Calculated properties

According to transition-state theory on HSE06-D3(BJ)//r2SCAN+rVV10, bis(ethylcyclopentadienyl)ruthenium adsorbed on a full inhibitor layer of hexamethyldisilazane (bound by SiMe3(NHSiMe3) + H* → SiC3H9* + SiC3H11N; 2.8 per nm²) on OH-terminated amorphous SiO2 (4.1 OH nm⁻²) (1.45 nm² surface unit cell) (remark: not checked against measurements; one patch of a glass that a learned potential made; the slab has a lower form; with estimated vibrations) has a log10 of the rate constant of molecular desorption in s⁻¹ (150 °C) of 12.3.
According to DFT (r2SCAN), an O atom (bonded to 1 Ga and 2 Zn at 1.82 to 2.04 Å) in amorphous phase of In-Ga-Zn-O with 1:2:1 cation stoichiometry (pristine, quenched model 3) (remark: such values missed their lab check; a learned potential made the glass; the sign means little, as η is near 1) has a quadrupole coupling C_Q of ¹⁷O of 4.38 MHz and a field-gradient asymmetry η of 0.91.
According to r2SCAN+rVV10, wurtzite Al0.75Sc0.25N containing 2.08 at.% lutetium relative to total cations (zero stress, one Al35Sc12LuN48 special quasirandom structure (SQS)) has an effective coordination number of N of 3.8 and a mean bond length of N of 1.934 Å.
At the r2SCAN+rVV10 level, the reaction Si-N + HCl → Si-Cl + H-N of one molecule with one Si-N bond in SiOCN glass (H atomic fraction 11%, model stoichiometry Si40O40N18C10H14) (for cleavage of one representative 1.74 Å bond between the attacked Si, bound to 3 O and 1 N, and the leaving N, bridging 1 H and 2 Si at 107° and 139° to the bond) (remark: this method missed its lab check on reaction energies; the glass is a bond-switching model; the attacked bond doesn't fully break) shows a reaction energy (from the free gas and the empty glass, negative if favourable) of 0.76 eV.
At the PBEsol ΔSCF on r2SCAN+rVV10 geometries level, a surface Rh atom (bonded to 9 Rh, and to O of the adsorbate; 0.1 Å above the adsorbate-free surface's top heavy atom) beside reacted HCOOH (split into CHO2 (on Rh) and H (on Rh)) on bare Rh(111) (coverage 1.01 per nm²) (remark: other products may be lower) shows a core-level Rh 3d5/2 binding energy (from the Fermi level, calibrated to one measured line) of 307.04 eV and a core-level Rh 3d5/2 binding-energy shift (relative to the substrate's own line) of -0.17 eV.
According to RPBE-D3(0) on r2SCAN+rVV10 geometries, one C atom on free-standing monolayer h-BN with a divacancy (saddle-point configuration for penetration) (remark: the top is a crossing of two spin states, not a saddle) has a net spin moment of 2 μB.
At the r2SCAN on HSE06 geometries level, a pair made of an interstitial hydrogen atom and lithium substituting for zinc in InGaZnO4 in P2/m (Ga and Zn ordered in rows, charge +1, spin 1/2, about C1 symmetry, nucleus: Ga with 5 O at 1.85 to 2.10 Å, 1.98 Å from the atom with the most spin) shows a quadrupole coupling eQVzz/h of ⁶⁹Ga of 18.7 MHz and a net spin on the atom (in its Voronoi cell) of -0.008 electrons.
At the rev-vdW-DF2 level, the reaction CCN* → C2* + N* on Ru/Si-terminated CsCl-type RuSi(110) (remark: this method missed its lab check; a much lower path may exist) shows an activation barrier from the adsorbed reactant of 2.11 eV.
According to PBEsol on rescaled r2SCAN geometries, one F atom captured by the Ti monovacancy in TiAlN2 in I4_1/amd (remark: not checked against measurements; the lone vacancy reconstructs, with one Al atom moved from its own site to a site of Ti) has a log10 of the vacancies per host atom needed to trap half of the F (100 °C) of -17.6, a log10 of the vacancies per host atom needed to trap half of the F (400 °C) of -9.8 and a log10 of the vacancies per host atom needed to trap half of the F (800 °C) of -6.2.
At the rev-vdW-DF2 level, CH3O adlayer on Si-terminated TaSi2(10-12) (1.53 nm² surface supercell) (remark: the surface itself rearranges) shows a work function (9.2 per nm²) of 2.72 eV and a mean Bader charge per adsorbate (9.2 per nm²) of -0.82 e.
At the optB88-vdW//rev-vdW-DF2 level, the reaction AlH3(N(CH3)3)* → AlH3* + N(CH3)3* on Al/Ni-terminated NiAl(110) precovered with 12.8 Al per nm² (0.94 nm² cell) (remark: the same calculation in rev-vdW-DF2 missed its lab check on clean surfaces' barriers; only an estimate, as no saddle converged) shows an activation barrier from the adsorbed reactant of 0.58 eV and an energy of the transition state relative to the gas-phase reactant of -0.52 eV.
According to HSE06 ΔSCF on r2SCAN+rVV10 geometries, a surface Hf atom (bonded to 4 O, and to 2 O of the adsorbate; 0.8 Å below the adsorbate-free surface's top heavy atom) beside reacted acetylacetone (enol) (split into C5H7O2 (on Hf) and H (on O)) on bare monoclinic HfO2(001) (coverage 0.95 per nm²) (remark: its lab check passed, but had no case like this; the surface is metastable, as it has a lower form; its calibration, in a metal, may not carry over; other products may be lower; less sure for a transition metal in a compound) has a core-level Hf 4f7/2 binding energy (from the vacuum level of the adsorbate-free surface, calibrated to one measured line) of 22.10 eV.
According to DFT (r2SCAN), Ru in P63/mmc (in shear on (11-22) along [11-2-3], other stresses relaxed) has a stiffness of the softest long-wavelength acoustic wave (at 14% shear strain) of 59.2 GPa.
At the r2SCAN+rVV10 level, pseudomorphic Re on bare cubic TaN(100) (remark: this method missed its lab check on wetting; includes a change of the substrate itself; a form with a torn or sheared substrate is lower; a soft, vacancy-free slab, unlike the real crystal; the slab's layers can slide, which moves energies by 0.2 eV) shows an energy per atom to add monolayer 3 from the unstrained bulk metal of 0.01 eV.
According to r2SCAN+rVV10, one NO molecule in Si32P4O74 model of phosphosilicate glass with one phosphorus atom per eight silicon atoms (static structure, most stable location in one simulation box, center-to-nearest-atom distance in undisturbed glass: 3.29 Å, shortest O···O contact: 3.08 Å) (remark: the glass is a bond-switching model; the search can miss sites where the gas takes an electron or reacts) has a Bader charge of the molecule of 0.00 e, a share of the free molecule's spin that stays on it of 0.99, a bond length in the molecule of 1.165 Å, a largest displacement of an atom of the glass of 0.04 Å and a strain energy of the glass of 0.00 eV.
At the scalar-relativistic ωB97M-V level, an isolated pair of neutral Sc and Cr atoms (lowest electronic state found, head-on collision, by centre-of-mass energy) (remark: not checked against measurements) shows a distance of closest approach (at 1000 eV) of 0.4945 Å and a distance of closest approach (at 3000 eV) of 0.3309 Å.